Within DFT (r2SCAN), Ba3SrBiO6 (R-3, rhombohedral) (300 K) is found to have a phonon frequency at which cumulative κ_lat reaches 50% of the total of 37 cm⁻¹ and a phonon frequency at which cumulative κ_lat reaches 90% of the total of 201 cm⁻¹. Within HSE06 + spin-orbit coupling, hole transport in ThGeO4 (I41/amd, tetragonal) is found to have a Seebeck coefficient (1e+18 cm⁻³ doping, 600 K) of 786 μV K⁻¹, a Seebeck coefficient (1e+19 cm⁻³ doping, 600 K) of 588 μV K⁻¹, a Seebeck coefficient (1e+20 cm⁻³ doping, 600 K) of 390 μV K⁻¹ and a Seebeck coefficient (1e+21 cm⁻³ doping, 600 K) of 194 μV K⁻¹. Within r2SCAN+rVV10 and r2SCAN, Cd2TeS (P3m1, trigonal) is found to have an electron polaron coupling constant α of 0.391, a conduction-band polaron binding energy of 11 meV, an e⁻ polaron eff. mass of 0.12 mₑ, a Fröhlich coupling constant α for holes of 0.913, a polaron binding energy for holes of 26 meV and a hole effective mass including the polaron correction of 0.83 mₑ. La2Ti2O7 (P21, monoclinic) was studied in DFT (r2SCAN), where its most intense Raman peak equals 70 cm⁻¹, its percent of the area under the Raman spectrum due to the strongest band equals 11, its Raman scattering efficiency of the most intense mode equals 400 ×10⁻⁹ per cm per sr, its differential Raman cross section per unit volume summed over all lines equals 3500 ×10⁻⁹ per cm per sr and its directionally averaged high-frequency permittivity equals 5.17.